Calculated properties

Within r2SCAN meta-GGA, rhombohedral Ge3As2Te3 (#160) is found to have a volume of 27 Å³/atom.